Relaxed structures from a DFT study of Cl at the coincidence interface of Cu(111) with N-terminated wurtzite AlN(000-1)

They can include metastable forms and reference structures, such as a clean host or a free molecule. Learned potentials proposed many of the starting structures, and made any amorphous part.

A slab (Al36ClCu88N36, net moment 5.9 μB), relaxed in r2SCAN with the first 31 atoms held:
161
Lattice="8.849 2.1896 0 -6.3207 6.5687 0 0 0 35.87" pbc="T T F"
N 1.267 1.196 14.029
N 4.219 1.945 14.029
N 7.164 2.667 14.021
N -0.851 3.387 14.015
N 2.095 4.127 14.029
N 5.051 4.865 14.015
N -2.94 5.584 14.015
N -0.003 6.316 14.021
N 2.949 7.043 14.021
Al 0.829 2.896 14.648
Al 3.787 3.656 14.648
Al -3.355 7.284 14.648
Al -4.211 4.38 14.658
Al 6.729 4.367 14.658
Al -1.257 5.089 14.658
Al 1.676 5.836 14.672
Al -0.412 8.021 14.672
Al 2.525 8.737 14.672
Cu -0.004 0.984 17.049
Cu 6.314 3.134 16.995
Cu -1.249 3.168 16.955
Cu -2.552 5.348 16.955
Cu 0.017 5.346 16.995
Cu 2.546 5.334 17.049
Cu 5.061 5.319 16.955
Cu -5.071 5.355 16.995
Cu -1.282 7.519 17.049
Cu 1.263 7.531 16.978
Cu 2.513 0.97 17.111
Cu 3.792 3.136 17.111
Cu 1.276 3.161 17.111
N 0.842 2.909 6.502
N 4.634 6.559 6.502
N -0.423 8.018 6.501
N 3.791 3.639 6.729
N 6.741 4.369 6.729
N -1.265 5.098 6.729
N 1.685 5.828 6.728
N -3.372 7.288 6.729
N 2.527 8.748 6.728
Al 1.244 1.284 7.069
Al 4.29 1.914 7.068
Al 7.104 2.61 7.066
Al -0.767 3.373 7.067
Al 2.048 4.07 7.069
Al 5.036 4.933 7.067
Al -3.008 5.53 7.067
Al -0.02 6.393 7.066
Al 3.025 7.023 7.066
N 1.265 1.201 9.017
N 4.208 1.938 9.017
N 7.166 2.669 9.015
N -0.848 3.396 9.016
N 2.109 4.128 9.017
N 5.055 4.851 9.016
N -2.946 5.59 9.016
N 0.001 6.31 9.015
N 2.943 7.047 9.015
Al 0.842 2.908 9.585
Al 3.79 3.639 9.596
Al 6.74 4.368 9.592
Al -1.264 5.098 9.592
Al 1.685 5.829 9.594
Al 4.634 6.56 9.58
Al -3.372 7.289 9.596
Al -0.423 8.018 9.583
Al 2.527 8.748 9.594
N 0.842 2.907 11.512
N 3.789 3.64 11.519
N 6.738 4.367 11.511
N -1.262 5.097 11.511
N 1.685 5.829 11.515
N 4.634 6.562 11.505
N -3.37 7.289 11.519
N -0.423 8.017 11.508
N 2.526 8.748 11.515
Al 1.263 1.203 12.104
Al 4.216 1.938 12.103
Al 7.161 2.665 12.099
Al -0.847 3.392 12.094
Al 2.102 4.127 12.104
Al 5.054 4.86 12.094
Al -2.947 5.584 12.094
Al 0 6.315 12.099
Al 2.949 7.046 12.1
Cu -0.011 2.425 19.121
Cu 5.068 2.409 19.131
Cu 7.581 2.413 19.109
Cu -3.804 4.602 19.064
Cu -1.269 4.617 19.068
Cu 1.261 4.625 19.132
Cu 3.797 4.611 19.12
Cu 6.325 4.605 19.066
Cu -5.075 6.79 19.132
Cu -2.534 6.787 19.118
Cu 0.003 6.801 19.109
Cu 2.52 6.802 19.11
Cu 2.524 2.418 19.161
Cu -2.537 3.872 21.135
Cu -1.279 1.683 21.165
Cu 1.25 1.682 21.184
Cu 3.792 1.679 21.179
Cu 6.319 1.682 21.182
Cu -0.014 3.877 21.169
Cu 2.518 3.881 21.185
Cu 5.053 3.875 21.165
Cu -3.797 6.054 21.163
Cu -1.264 6.058 21.163
Cu 1.255 6.071 21.181
Cu 3.786 6.068 21.162
Cu 2.514 8.253 21.18
Cu 2.518 0.947 23.227
Cu -0.015 0.954 23.242
Cu -1.281 3.145 23.232
Cu 1.249 3.143 23.242
Cu 3.782 3.138 23.23
Cu 6.31 3.144 23.239
Cu -5.069 5.332 23.23
Cu -2.535 5.324 23.223
Cu -0.01 5.333 23.246
Cu 2.516 5.337 23.236
Cu 5.047 5.331 23.224
Cu -1.27 7.518 23.233
Cu 1.255 7.522 23.254
Cu -0.026 2.415 25.297
Cu 2.514 2.4 25.289
Cu 5.047 2.41 25.294
Cu 7.571 2.416 25.307
Cu -3.809 4.594 25.279
Cu -1.276 4.601 25.312
Cu 1.246 4.599 25.306
Cu 3.777 4.589 25.282
Cu 6.304 4.598 25.304
Cu -5.065 6.783 25.296
Cu -2.536 6.782 25.279
Cu -0.018 6.794 25.314
Cu 2.516 6.779 25.311
Cu 1.227 1.681 27.324
Cu 3.79 1.673 27.317
Cu 2.499 3.868 27.329
Cu -3.782 6.037 27.346
Cu 3.802 6.03 27.349
Cu 2.506 8.238 27.331
Cu -1.293 1.698 27.398
Cu 6.315 1.707 27.376
Cu -2.527 3.856 27.355
Cu -0.041 3.868 27.407
Cu 5.065 3.863 27.374
Cu -1.267 6.039 27.384
Cu 1.21 6.034 27.377
Cu 0.052 0.907 29.323
Cu 1.297 3.088 29.328
Cu 3.758 3.131 29.338
Cu 2.52 5.305 29.339
Cu -1.285 7.544 29.311
Cu 1.259 7.502 29.325
Cu 2.535 0.943 29.364
Cu -5.103 5.318 29.358
Cu -2.546 5.348 29.404
Cu 5.034 5.3 29.403
Cl -2.459 3.821 31.053

A slab (Al36ClCu88N36, net moment 5.9 μB), relaxed in r2SCAN with the first 31 atoms held:
161
Lattice="8.849 2.1896 0 -6.3207 6.5687 0 0 0 35.87" pbc="T T F"
N 1.267 1.196 14.029
N 4.219 1.945 14.029
N 7.164 2.667 14.021
N -0.851 3.387 14.015
N 2.095 4.127 14.029
N 5.051 4.865 14.015
N -2.94 5.584 14.015
N -0.003 6.316 14.021
N 2.949 7.043 14.021
Al 0.829 2.896 14.648
Al 3.787 3.656 14.648
Al -3.355 7.284 14.648
Al -4.211 4.38 14.658
Al 6.729 4.367 14.658
Al -1.257 5.089 14.658
Al 1.676 5.836 14.672
Al -0.412 8.021 14.672
Al 2.525 8.737 14.672
Cu -0.004 0.984 17.049
Cu 6.314 3.134 16.995
Cu -1.249 3.168 16.955
Cu -2.552 5.348 16.955
Cu 0.017 5.346 16.995
Cu 2.546 5.334 17.049
Cu 5.061 5.319 16.955
Cu -5.071 5.355 16.995
Cu -1.282 7.519 17.049
Cu 1.263 7.531 16.978
Cu 2.513 0.97 17.111
Cu 3.792 3.136 17.111
Cu 1.276 3.161 17.111
N 0.842 2.909 6.502
N 4.634 6.559 6.502
N -0.423 8.018 6.501
N 3.791 3.639 6.729
N 6.741 4.369 6.729
N -1.265 5.098 6.729
N 1.684 5.828 6.728
N -3.372 7.288 6.729
N 2.527 8.748 6.728
Al 1.244 1.284 7.069
Al 4.29 1.914 7.068
Al 7.104 2.61 7.066
Al -0.767 3.373 7.067
Al 2.048 4.07 7.069
Al 5.036 4.933 7.067
Al -3.008 5.53 7.067
Al -0.02 6.393 7.066
Al 3.025 7.023 7.066
N 1.265 1.201 9.017
N 4.208 1.938 9.017
N 7.166 2.669 9.015
N -0.848 3.396 9.016
N 2.109 4.129 9.017
N 5.055 4.851 9.016
N -2.947 5.59 9.016
N 0.001 6.31 9.015
N 2.943 7.047 9.015
Al 0.842 2.908 9.585
Al 3.79 3.639 9.596
Al 6.74 4.368 9.592
Al -1.264 5.098 9.592
Al 1.685 5.829 9.594
Al 4.634 6.56 9.58
Al -3.372 7.289 9.596
Al -0.423 8.018 9.583
Al 2.527 8.748 9.594
N 0.842 2.907 11.512
N 3.789 3.64 11.519
N 6.738 4.367 11.511
N -1.262 5.097 11.511
N 1.685 5.829 11.515
N 4.634 6.562 11.505
N -3.37 7.29 11.519
N -0.423 8.017 11.508
N 2.526 8.748 11.515
Al 1.263 1.203 12.104
Al 4.216 1.938 12.104
Al 7.161 2.665 12.099
Al -0.847 3.392 12.094
Al 2.102 4.127 12.104
Al 5.054 4.86 12.094
Al -2.947 5.584 12.094
Al 0 6.315 12.099
Al 2.949 7.046 12.099
Cu -0.009 2.424 19.12
Cu 5.068 2.409 19.132
Cu 7.581 2.411 19.11
Cu -3.802 4.604 19.065
Cu -1.268 4.618 19.068
Cu 1.263 4.626 19.131
Cu 3.799 4.612 19.119
Cu 6.327 4.606 19.064
Cu -5.074 6.79 19.133
Cu -2.533 6.789 19.12
Cu 0.003 6.8 19.11
Cu 2.519 6.803 19.108
Cu 2.526 2.418 19.162
Cu -2.536 3.875 21.136
Cu -1.276 1.682 21.162
Cu 1.254 1.68 21.186
Cu 3.793 1.681 21.186
Cu 6.317 1.678 21.18
Cu -0.011 3.876 21.162
Cu 2.523 3.884 21.182
Cu 5.057 3.88 21.162
Cu -3.796 6.055 21.166
Cu -1.267 6.058 21.166
Cu 1.258 6.07 21.181
Cu 3.787 6.072 21.162
Cu 2.518 8.249 21.182
Cu -0.011 0.949 23.241
Cu 2.52 0.947 23.239
Cu -1.272 3.143 23.221
Cu 1.256 3.143 23.231
Cu 3.788 3.146 23.228
Cu 6.311 3.141 23.228
Cu -5.064 5.335 23.247
Cu -2.539 5.325 23.237
Cu -0.011 5.329 23.235
Cu 2.521 5.34 23.238
Cu 5.048 5.34 23.222
Cu -1.274 7.515 23.244
Cu 1.253 7.523 23.251
Cu -0.006 2.409 25.286
Cu 2.521 2.409 25.289
Cu 5.046 2.408 25.289
Cu 7.576 2.413 25.309
Cu -3.806 4.596 25.316
Cu -1.277 4.596 25.303
Cu 1.252 4.599 25.293
Cu 3.776 4.604 25.286
Cu 6.312 4.602 25.27
Cu -5.063 6.788 25.32
Cu -2.544 6.774 25.306
Cu -0.018 6.774 25.305
Cu 2.509 6.791 25.307
Cu -1.278 1.702 27.346
Cu 3.787 1.655 27.325
Cu 6.316 1.658 27.326
Cu 2.5 3.869 27.349
Cu 5.047 3.867 27.304
Cu 1.25 1.69 27.355
Cu -2.532 3.882 27.372
Cu -0.02 3.883 27.352
Cu -3.793 6.029 27.422
Cu -1.287 6.028 27.41
Cu 1.227 6.04 27.377
Cu 3.78 6.081 27.357
Cu 2.55 8.227 27.376
Cu 0 0.926 29.333
Cu 2.534 1.032 29.318
Cu 5.042 5.262 29.303
Cu 2.55 5.36 29.321
Cu 1.244 7.536 29.32
Cu -1.277 7.594 29.327
Cu -1.311 3.122 29.399
Cu 6.316 3.129 29.366
Cu 1.265 3.18 29.428
Cu 3.783 3.158 29.374
Cl -0.083 3.87 31.121

A slab (Al36ClCu88N36, net moment 5.9 μB), relaxed in r2SCAN with the first 31 atoms held:
161
Lattice="8.849 2.1896 0 -6.3207 6.5687 0 0 0 35.87" pbc="T T F"
N 1.267 1.196 14.029
N 4.219 1.945 14.029
N 7.164 2.667 14.021
N -0.851 3.387 14.015
N 2.095 4.127 14.029
N 5.051 4.865 14.015
N -2.94 5.584 14.015
N -0.003 6.316 14.021
N 2.949 7.043 14.021
Al 0.829 2.896 14.648
Al 3.787 3.656 14.648
Al -3.355 7.284 14.648
Al -4.211 4.38 14.658
Al 6.729 4.367 14.658
Al -1.257 5.089 14.658
Al 1.676 5.836 14.672
Al -0.412 8.021 14.672
Al 2.525 8.737 14.672
Cu -0.004 0.984 17.049
Cu 6.314 3.134 16.995
Cu -1.249 3.168 16.955
Cu -2.552 5.348 16.955
Cu 0.017 5.346 16.995
Cu 2.546 5.334 17.049
Cu 5.061 5.319 16.955
Cu -5.071 5.355 16.995
Cu -1.282 7.519 17.049
Cu 1.263 7.531 16.978
Cu 2.513 0.97 17.111
Cu 3.792 3.136 17.111
Cu 1.276 3.161 17.111
N 0.842 2.909 6.502
N 4.634 6.559 6.502
N -0.423 8.018 6.501
N 3.791 3.639 6.73
N 6.74 4.369 6.729
N -1.265 5.098 6.728
N 1.684 5.828 6.728
N -3.372 7.289 6.729
N 2.527 8.748 6.728
Al 1.244 1.284 7.069
Al 4.29 1.914 7.069
Al 7.104 2.61 7.066
Al -0.767 3.373 7.067
Al 2.047 4.07 7.069
Al 5.036 4.933 7.067
Al -3.008 5.53 7.067
Al -0.02 6.393 7.066
Al 3.025 7.023 7.067
N 1.265 1.201 9.017
N 4.208 1.938 9.017
N 7.166 2.668 9.015
N -0.848 3.396 9.016
N 2.108 4.129 9.018
N 5.055 4.851 9.016
N -2.947 5.59 9.016
N 0.001 6.311 9.015
N 2.943 7.047 9.015
Al 0.842 2.908 9.585
Al 3.79 3.639 9.596
Al 6.74 4.368 9.592
Al -1.264 5.098 9.592
Al 1.685 5.829 9.594
Al 4.634 6.56 9.58
Al -3.372 7.289 9.596
Al -0.423 8.018 9.583
Al 2.527 8.748 9.594
N 0.842 2.907 11.512
N 3.789 3.64 11.519
N 6.738 4.367 11.511
N -1.262 5.097 11.512
N 1.685 5.829 11.515
N 4.634 6.562 11.505
N -3.37 7.29 11.519
N -0.423 8.017 11.508
N 2.526 8.748 11.515
Al 1.263 1.203 12.104
Al 4.216 1.938 12.104
Al 7.161 2.665 12.1
Al -0.847 3.392 12.093
Al 2.102 4.127 12.104
Al 5.054 4.86 12.094
Al -2.947 5.584 12.094
Al 0 6.315 12.099
Al 2.949 7.046 12.1
Cu -0.01 2.425 19.119
Cu 5.068 2.408 19.133
Cu 7.581 2.411 19.111
Cu -3.803 4.603 19.065
Cu -1.268 4.616 19.065
Cu 1.263 4.625 19.132
Cu 3.799 4.611 19.119
Cu 6.325 4.603 19.062
Cu -5.075 6.79 19.133
Cu -2.533 6.788 19.118
Cu 0.005 6.8 19.109
Cu 2.519 6.803 19.111
Cu 2.527 2.418 19.164
Cu -2.534 3.873 21.13
Cu -1.278 1.682 21.162
Cu 1.251 1.682 21.185
Cu 3.793 1.679 21.186
Cu 6.319 1.679 21.182
Cu -0.012 3.877 21.165
Cu 2.522 3.883 21.185
Cu 5.056 3.878 21.164
Cu -3.797 6.058 21.165
Cu -1.265 6.058 21.157
Cu 1.259 6.069 21.183
Cu 3.787 6.072 21.161
Cu 2.518 8.252 21.185
Cu -0.016 0.954 23.245
Cu 2.52 0.952 23.237
Cu -1.276 3.143 23.22
Cu 1.255 3.144 23.236
Cu 3.785 3.146 23.231
Cu 6.311 3.138 23.236
Cu -5.064 5.332 23.24
Cu -2.533 5.324 23.22
Cu -0.009 5.333 23.235
Cu 2.523 5.337 23.245
Cu 5.049 5.335 23.22
Cu -1.271 7.511 23.241
Cu 1.256 7.521 23.252
Cu -0.014 2.41 25.3
Cu 2.517 2.409 25.297
Cu 5.043 2.402 25.287
Cu 7.573 2.404 25.314
Cu -3.804 4.596 25.296
Cu -1.27 4.597 25.294
Cu 1.246 4.6 25.296
Cu 3.787 4.602 25.3
Cu 6.316 4.596 25.274
Cu -5.069 6.786 25.292
Cu -2.543 6.772 25.295
Cu -0.007 6.788 25.311
Cu 2.518 6.788 25.313
Cu 3.793 1.657 27.328
Cu -2.535 3.862 27.321
Cu 2.517 3.878 27.331
Cu 5.066 3.864 27.326
Cu -1.275 1.639 27.381
Cu 1.235 1.657 27.357
Cu 6.327 1.665 27.387
Cu -0.014 3.836 27.374
Cu -3.83 6.055 27.368
Cu -1.23 6.062 27.369
Cu 1.255 6.072 27.385
Cu 3.748 6.08 27.394
Cu 2.506 8.238 27.381
Cu 5 2.442 29.321
Cu 1.267 4.54 29.323
Cu -2.507 6.786 29.342
Cu -0.045 2.421 29.447
Cu 2.549 2.413 29.359
Cu -3.757 4.59 29.361
Cu -1.276 4.589 29.355
Cu 3.781 4.598 29.358
Cu 6.272 4.618 29.35
Cu -5.006 6.748 29.409
Cl 0.103 0.926 31.134

A slab (Al36ClCu87N36, net moment 5.9 μB), relaxed in r2SCAN with the first 31 atoms held:
160
Lattice="8.849 2.1896 0 -6.3207 6.5687 0 0 0 35.87" pbc="T T F"
N 1.267 1.196 14.029
N 4.219 1.945 14.029
N 7.164 2.667 14.021
N -0.851 3.387 14.015
N 2.095 4.127 14.029
N 5.051 4.865 14.015
N -2.94 5.584 14.015
N -0.003 6.316 14.021
N 2.949 7.043 14.021
Al 0.829 2.896 14.648
Al 3.787 3.656 14.648
Al -3.355 7.284 14.648
Al -4.211 4.38 14.658
Al 6.729 4.367 14.658
Al -1.257 5.089 14.658
Al 1.676 5.836 14.672
Al -0.412 8.021 14.672
Al 2.525 8.737 14.672
Cu -0.004 0.984 17.049
Cu 6.314 3.134 16.995
Cu -1.249 3.168 16.955
Cu -2.552 5.348 16.955
Cu 0.017 5.346 16.995
Cu 2.546 5.334 17.049
Cu 5.061 5.319 16.955
Cu -5.071 5.355 16.995
Cu -1.282 7.519 17.049
Cu 1.263 7.531 16.978
Cu 2.513 0.97 17.111
Cu 3.792 3.136 17.111
Cu 1.276 3.161 17.111
N 0.842 2.909 6.502
N 4.634 6.559 6.502
N -0.423 8.018 6.501
N 3.791 3.639 6.729
N 6.741 4.369 6.729
N -1.265 5.098 6.729
N 1.685 5.828 6.728
N -3.372 7.288 6.729
N 2.527 8.748 6.728
Al 1.244 1.284 7.068
Al 4.29 1.914 7.068
Al 7.104 2.61 7.066
Al -0.766 3.373 7.067
Al 2.048 4.07 7.069
Al 5.036 4.933 7.067
Al -3.008 5.53 7.067
Al -0.02 6.393 7.066
Al 3.026 7.023 7.066
N 1.265 1.201 9.017
N 4.208 1.938 9.017
N 7.166 2.669 9.015
N -0.848 3.396 9.016
N 2.109 4.129 9.017
N 5.055 4.851 9.016
N -2.946 5.59 9.016
N 0.001 6.31 9.015
N 2.943 7.047 9.014
Al 0.842 2.908 9.585
Al 3.79 3.639 9.596
Al 6.74 4.368 9.592
Al -1.264 5.098 9.592
Al 1.685 5.829 9.594
Al 4.634 6.56 9.58
Al -3.372 7.289 9.596
Al -0.422 8.018 9.583
Al 2.527 8.748 9.594
N 0.842 2.907 11.512
N 3.789 3.64 11.519
N 6.738 4.367 11.512
N -1.262 5.097 11.511
N 1.685 5.829 11.515
N 4.634 6.562 11.505
N -3.37 7.289 11.519
N -0.423 8.017 11.508
N 2.526 8.748 11.515
Al 1.263 1.203 12.104
Al 4.216 1.938 12.104
Al 7.161 2.665 12.099
Al -0.846 3.392 12.094
Al 2.103 4.127 12.104
Al 5.054 4.86 12.094
Al -2.947 5.584 12.094
Al 0 6.315 12.099
Al 2.95 7.046 12.099
Cu -0.011 2.425 19.122
Cu 5.066 2.409 19.131
Cu 7.58 2.413 19.109
Cu -3.805 4.601 19.064
Cu -1.271 4.615 19.069
Cu 1.258 4.625 19.132
Cu 3.795 4.611 19.118
Cu 6.325 4.604 19.066
Cu -5.077 6.79 19.131
Cu -2.535 6.787 19.116
Cu 0.001 6.8 19.108
Cu 2.518 6.802 19.111
Cu 2.522 2.419 19.161
Cu -2.54 3.87 21.139
Cu -1.28 1.684 21.167
Cu 1.248 1.682 21.186
Cu 3.79 1.68 21.177
Cu 6.317 1.683 21.18
Cu -0.017 3.876 21.171
Cu 2.514 3.883 21.184
Cu 5.05 3.877 21.16
Cu -3.798 6.053 21.16
Cu -1.269 6.057 21.16
Cu 1.251 6.072 21.18
Cu 3.784 6.068 21.162
Cu 2.515 8.254 21.181
Cu 2.518 0.945 23.225
Cu -0.014 0.957 23.248
Cu -1.282 3.144 23.24
Cu 1.244 3.144 23.243
Cu 3.778 3.14 23.222
Cu 6.303 3.147 23.233
Cu -5.068 5.333 23.231
Cu -2.537 5.323 23.222
Cu -0.017 5.331 23.242
Cu 2.512 5.338 23.235
Cu 5.042 5.328 23.227
Cu -1.275 7.517 23.227
Cu 1.253 7.526 23.248
Cu -0.026 2.432 25.323
Cu 2.501 2.401 25.279
Cu 5.039 2.407 25.28
Cu 7.566 2.422 25.296
Cu -3.807 4.59 25.279
Cu -1.268 4.593 25.326
Cu 1.224 4.595 25.305
Cu 3.764 4.581 25.283
Cu 6.308 4.596 25.307
Cu -5.064 6.788 25.305
Cu -2.54 6.774 25.279
Cu -0.015 6.788 25.297
Cu 2.512 6.785 25.301
Cu 1.226 1.708 27.33
Cu 3.768 1.686 27.302
Cu -2.522 3.843 27.332
Cu 2.441 3.871 27.311
Cu 1.201 6.024 27.347
Cu 3.77 6.038 27.318
Cu -1.261 6.052 27.34
Cu 2.511 8.254 27.326
Cu -1.279 1.697 27.377
Cu 6.312 1.692 27.356
Cu 5.068 3.84 27.369
Cu -3.77 6.021 27.354
Cu 0.98 3.267 29.224
Cu 0.034 0.891 29.313
Cu 2.494 0.955 29.34
Cu 3.609 3.154 29.3
Cu 4.98 5.325 29.302
Cu 2.504 5.352 29.323
Cu 1.26 7.513 29.298
Cu -1.319 7.587 29.282
Cu -5.06 5.314 29.375
Cu -2.504 5.303 29.384
Cl -0.828 4.09 30.404

A slab (Al36Cu87N36, net moment 5.9 μB), relaxed in r2SCAN with the first 31 atoms held:
159
Lattice="8.849 2.1896 0 -6.3207 6.5687 0 0 0 35.87" pbc="T T F"
N 1.267 1.196 14.03
N 4.22 1.945 14.03
N 7.164 2.667 14.021
N -0.851 3.387 14.015
N 2.095 4.127 14.03
N 5.051 4.865 14.015
N -2.94 5.584 14.015
N -0.003 6.316 14.021
N 2.949 7.043 14.021
Al 0.829 2.896 14.648
Al 3.787 3.656 14.648
Al -3.355 7.284 14.648
Al -4.211 4.38 14.658
Al 6.729 4.367 14.658
Al -1.257 5.089 14.658
Al 1.676 5.836 14.672
Al -0.412 8.021 14.672
Al 2.525 8.737 14.672
Cu -0.004 0.984 17.049
Cu 6.314 3.134 16.995
Cu -1.249 3.168 16.955
Cu -2.552 5.348 16.955
Cu 0.017 5.346 16.995
Cu 2.547 5.334 17.049
Cu 5.061 5.319 16.955
Cu -5.071 5.355 16.995
Cu -1.282 7.519 17.049
Cu 1.263 7.531 16.977
Cu 2.513 0.97 17.111
Cu 3.792 3.136 17.111
Cu 1.276 3.161 17.111
N 0.842 2.909 6.502
N 4.634 6.558 6.502
N -0.423 8.018 6.501
N 3.791 3.639 6.729
N 6.741 4.369 6.729
N -1.265 5.098 6.729
N 1.684 5.828 6.728
N -3.372 7.288 6.729
N 2.527 8.748 6.728
Al 1.244 1.284 7.069
Al 4.29 1.914 7.069
Al 7.104 2.61 7.066
Al -0.767 3.373 7.068
Al 2.048 4.07 7.069
Al 5.036 4.933 7.067
Al -3.008 5.53 7.067
Al -0.02 6.393 7.066
Al 3.025 7.023 7.066
N 1.265 1.201 9.018
N 4.208 1.938 9.018
N 7.166 2.668 9.015
N -0.848 3.396 9.016
N 2.109 4.128 9.018
N 5.055 4.85 9.016
N -2.946 5.59 9.016
N 0.001 6.31 9.015
N 2.943 7.047 9.015
Al 0.842 2.908 9.585
Al 3.79 3.639 9.596
Al 6.74 4.368 9.592
Al -1.264 5.098 9.592
Al 1.685 5.829 9.594
Al 4.634 6.56 9.58
Al -3.372 7.289 9.596
Al -0.422 8.018 9.583
Al 2.527 8.748 9.595
N 0.842 2.906 11.513
N 3.789 3.64 11.519
N 6.737 4.367 11.512
N -1.262 5.096 11.512
N 1.685 5.829 11.515
N 4.634 6.562 11.505
N -3.37 7.289 11.519
N -0.423 8.017 11.508
N 2.526 8.748 11.515
Al 1.263 1.203 12.104
Al 4.216 1.938 12.104
Al 7.161 2.665 12.099
Al -0.847 3.392 12.094
Al 2.102 4.127 12.104
Al 5.054 4.86 12.094
Al -2.947 5.584 12.094
Al 0 6.314 12.099
Al 2.949 7.046 12.1
Cu -0.008 2.425 19.12
Cu 5.07 2.41 19.131
Cu 7.583 2.412 19.107
Cu -3.802 4.604 19.064
Cu -1.267 4.618 19.066
Cu 1.264 4.625 19.135
Cu 3.799 4.612 19.122
Cu 6.327 4.605 19.064
Cu -5.074 6.792 19.131
Cu -2.531 6.79 19.119
Cu 0.006 6.8 19.11
Cu 2.521 6.803 19.109
Cu 2.527 2.421 19.162
Cu -2.533 3.874 21.134
Cu -1.275 1.684 21.159
Cu 1.256 1.685 21.185
Cu 3.796 1.685 21.185
Cu 6.323 1.681 21.176
Cu -0.012 3.877 21.168
Cu 2.522 3.883 21.191
Cu 5.057 3.879 21.164
Cu -3.795 6.059 21.162
Cu -1.263 6.06 21.163
Cu 1.261 6.07 21.184
Cu 3.79 6.072 21.163
Cu 2.521 8.253 21.179
Cu -0.009 0.956 23.233
Cu 2.527 0.953 23.234
Cu -1.278 3.14 23.226
Cu 1.252 3.149 23.242
Cu 3.789 3.148 23.239
Cu 6.314 3.144 23.232
Cu -5.062 5.338 23.237
Cu -2.534 5.329 23.218
Cu -0.005 5.332 23.239
Cu 2.524 5.34 23.246
Cu 5.048 5.336 23.226
Cu -1.264 7.522 23.235
Cu 1.261 7.525 23.248
Cu -0.018 2.425 25.298
Cu 2.509 2.415 25.29
Cu 5.053 2.415 25.294
Cu 7.586 2.411 25.296
Cu -3.803 4.598 25.291
Cu -1.265 4.584 25.286
Cu 1.236 4.593 25.32
Cu 3.785 4.604 25.302
Cu 6.309 4.597 25.294
Cu -5.063 6.796 25.295
Cu -2.529 6.779 25.283
Cu -0.004 6.785 25.301
Cu 2.532 6.791 25.311
Cu -1.3 1.669 27.329
Cu 1.232 1.71 27.319
Cu 3.793 1.678 27.312
Cu -2.559 3.851 27.324
Cu 2.528 3.884 27.318
Cu -3.809 6.036 27.346
Cu -1.242 6.01 27.307
Cu 1.27 6.065 27.326
Cu 6.314 1.706 27.363
Cu 5.069 3.885 27.406
Cu 3.809 6.064 27.41
Cu 2.555 8.248 27.38
Cu -1.119 3.245 29.142
Cu 2.509 0.941 29.315
Cu -0.016 1 29.292
Cu 3.721 3.096 29.304
Cu -2.467 5.337 29.279
Cu 2.46 5.285 29.315
Cu -1.292 7.505 29.319
Cu 1.257 7.517 29.308
Cu 1.264 3.144 29.357
Cu 0.02 5.36 29.364
